{"compound": "beta-Si3N4", "system": "B–vacancy defect pair (B_Si–V_N), N site with Si coordination number 3 and average bond distance 1.73 Å, supercell moment 0 μB for charge 0, 1 μB for charge -1", "method": "HSE06 + one-dimensional multiphonon theory", "remark": "one charge is never the lowest (negative U); from an extrapolated curve; such values missed their lab check badly, and real capture can be far faster", "electron trapping cross-section at 300 K, direct multiphonon mechanism, trap charge 0 before capture [cm²]": 8.6e-16, "electron trapping cross-section at 150 K, direct multiphonon mechanism, trap charge 0 before capture [cm²]": 1.2e-15, "electron trapping cross-section at 450 K, direct multiphonon mechanism, trap charge 0 before capture [cm²]": 7e-16, "electron trapping coefficient at 300 K via direct multiphonon emission, trap charge state 0 prior to capture [cm³/s]": 1.2e-08, "local Arrhenius activation energy of the electron-capture cross-section σ_n at about 300 K, trap charge 0 before capture [eV]": -0.01}
{"compound": "sapphire (Al2O3)", "system": "C–Ca defect pair (C_O–Ca_Al), charge -1, spin 1, about C1 symmetry, nucleus: O with 4 Al at 1.85 to 2.01 Å, 2.63 Å from the atom with the most spin", "method": "HSE06", "isotropic hyperfine parameter a for ¹⁷O [MHz]": -12.4, "anisotropic ¹⁷O hyperfine coupling constant b (A∥ = a + 2b) [MHz]": -4.06, "C_Q(¹⁷O) [MHz]": 2.67, "EFG asymmetry parameter η": 0.35, "Voronoi spin population of the atom [electrons]": 0.048, "l = 0 projected spin population in the atom's PAW sphere [electrons]": 0.003}
{"compound": "the reaction AlHF* → AlF* + H* on Al-terminated NiAl(100)", "method": "r2SCAN+rVV10//rev-vdW-DF2", "remark": "the same calculation in rev-vdW-DF2 missed its lab check", "barrier height from the adsorbed reactant to the transition state [eV]": 0.47}
{"compound": "(101) surface of α-cristobalite SiO2 with 4.9 Q³ silanols per nm²", "system": "reaction O-ZnCl* + H2O → O-Zn(OH)* + HCl (co-reactant's ligand exchange; following O-H* + ZnCl2 → O-ZnCl* + HCl; the grafted Zn is bonded to one O and one OH of the surface), periodic cell with a 1.63 nm² cross section", "method": "rev-vdW-DF2//r2SCAN+rVV10", "remark": "not checked against measurements", "energy change on reactant adsorption (adsorbed minus separated) [eV]": -0.92, "net energy change from isolated reactants to isolated products [eV]": 0.76, "final-state energy with the by-product desorbed, referenced to the isolated reactants (best site found) [eV]": 0.64, "reaction energy from isolated reactants to adsorbed products (before desorption) [eV]": 0.33, "desorption energy of the gaseous byproduct [eV]": 0.43}
{"compound": "bare TiN(100)", "system": "ordered monolayer of the thiol C6H5F9S (R-SH → RS* + ½ H2, R = 1H,1H,2H,2H-perfluorohexyl), 2.8 molecules per nm², 1 per cell", "method": "rev-vdW-DF2", "remark": "this kind of calculation missed its lab check; such changes were mostly too negative", "work function difference (coated minus uncoated) [eV]": 1.41}
{"compound": "amorphous Al2O3 on β-Ga2O3(-201)", "system": "interstitial H (charge -1; 1.1 Å into the amorphous Al2O3 from the interface; nearest its centre are H at 0.0 Å, Ga at 1.6 Å and Al at 2.3 Å) in a stack", "method": "PBEsol on HSE06 geometries", "remark": "atoms' shifts narrowly missed their lab check; one small model of the interface; the glass has partly ordered", "initial-state shift in the 2p binding energy of one gallium atom caused by the defect centered 1.6 Å away [eV]": -0.90, "initial-state shift in the 2p binding energy of one aluminum atom caused by the defect centered 2.3 Å away [eV]": -0.36, "initial-state shift in the 1s binding energy of one oxygen atom caused by the defect centered 2.3 Å away [eV]": -0.44, "initial-state shift in the 2p binding energy of one aluminum atom caused by the defect centered 2.5 Å away [eV]": -0.34, "initial-state shift in the 1s binding energy of one oxygen atom caused by the defect centered 2.5 Å away [eV]": -1.04, "defect-induced initial-state O 1s binding-energy shift for one atom 2.6 Å from the defect center (3rd highest value among 3 site types at that distance) [eV]": -0.98}
{"compound": "gas-phase oxidative addition TaHCp2 + GeH4 → TaH2(GeH3)Cp2", "method": "ωB97X-D3(BJ)", "Hirshfeld partial charge on the Ta atom of the first reactant [e]": 0.24, "r(Ge-H) for the reacting bond of reactant 2 [Å]": 1.53, "MBO of the reacting Ge–H bond in reactant 2": 0.96, "net atomic charge of Ge in the second reactant from Hirshfeld analysis [e]": 0.24}
{"compound": "CaF2", "space_group": "Fm-3m", "system": "La on Ca's site next to La on Ca's site, in its lowest form at each charge", "method": "HSE06", "remark": "the supercell may bias an open shell's anisotropy; not checked against measurements", "minimum principal component of the elastic dipole tensor, charge state +1, Fermi level at the valence band maximum (positive for expansion) [eV]": 9.2, "elastic dipole tensor, middle principal component, q = +1, E_F at VBM, positive if the defect expands the lattice [eV]": 11.0, "maximum eigenvalue of the elastic dipole tensor P_ij for q = +1 and E_F = E_VBM (positive = expansive) [eV]": 12.7}
{"compound": "ordered Hf0.5Zr0.5O2", "space_group": "No. 7", "system": "La–N defect pair (La_Hf–N_O), polar orthorhombic phase, Hf and Zr in alternate (001) planes, charge +1, spin 1/2, on the O site with 2 Hf and 2 Zr at a mean 2.19 Å, about C1 symmetry, nucleus: O with 2 Hf at 2.11 to 2.25 Å and 2 Zr at 2.16 to 2.38 Å, 2.63 Å from the atom with the most spin", "method": "HSE06", "remark": "this charge is never the stable one", "¹⁷O HFC principal value A_ii (lowest in magnitude) [MHz]": -0.04, "¹⁷O A-tensor eigenvalue of intermediate magnitude [MHz]": -0.13, "largest-magnitude principal value of the ¹⁷O hyperfine tensor [MHz]": -8.72, "core-polarization contribution to the ¹⁷O isotropic hyperfine coupling constant [MHz]": 2.10}
{"compound": "ordered Mg0.25Zn0.75Se", "space_group": "No. 215", "system": "Sb dopant on a Se site, alloy with an ordered atomic arrangement", "method": "DD-RSH-CAM", "remark": "this method missed its lab check", "transition level ε(4+/3+) measured from the VBM [eV]": 0.47, "transition level ε(4+/3+) measured down from the CBM [eV]": 2.90, "transition level ε(3+/+) measured from the VBM [eV]": 0.72, "transition level ε(3+/+) measured down from the CBM [eV]": 2.66, "transition level ε(+/0) measured from the VBM [eV]": 0.96, "transition level ε(+/0) measured down from the CBM [eV]": 2.41}
{"compound": "Ga adatom on a freestanding 2H-MoTe2 monolayer", "method": "r2SCAN+rVV10 with spin–orbit coupling", "remark": "such values missed their lab check", "transition level ε(+/0) measured from the VBM [eV]": 0.70, "transition level ε(+/0) measured down from the CBM [eV]": 0.34, "CTL (+1/0) w.r.t. vacuum [eV]": -4.24, "transition level ε(0/−) measured from the VBM [eV]": 1.24, "transition level ε(0/−) measured down from the CBM [eV]": -0.20, "CTL (0/-1) w.r.t. vacuum [eV]": -3.71}
{"compound": "gaseous SiCpF", "system": "name: (cyclopentadienyl)fluorosilicon", "method": "G0W0@ωB97X-D3(BJ)//ωB97X-D3(BJ)", "binding energy of the occupied level numbered 1 from the HOMO, degenerate sets counted once [eV]": 9.2, "binding energy of the occupied level numbered 2 from the HOMO, degenerate sets counted once [eV]": 9.6, "binding energy of the occupied level numbered 3 from the HOMO, degenerate sets counted once [eV]": 13.5, "binding energy of the occupied level numbered 4 from the HOMO, degenerate sets counted once [eV]": 14.0, "binding energy of the occupied level numbered 5 from the HOMO, degenerate sets counted once [eV]": 15.0, "binding energy of the occupied level numbered 6 from the HOMO, degenerate sets counted once [eV]": 15.2}